Calculated properties

compound & system & functional & remark & log10 of the Cu(111)/Si$_{3}$N$_{4}$ uptake rate ratio at 150 °C & log10 of the Cu(111)/Si$_{3}$N$_{4}$ uptake rate ratio at 250 °C \\
\hline
bare Cu(111) against amorphous Si$_{3}$N$_{4}$ having 4.3 NH$_{2}$ and 4.3 NH sites per nm² & initial uptake of tetrakis(tert-butoxo)hafnium with no inhibitor, at 10 Pa precursor & transition-state theory on r2SCAN+rVV10 (no better than guessing on published processes) & this method missed its lab check on sticking probabilities; first steps on ideal surfaces, not a film's selectivity; one patch of a glass that a learned potential made; the slab has a lower form; this approach missed its lab check on selectivity & 0.0 & 0.4 \\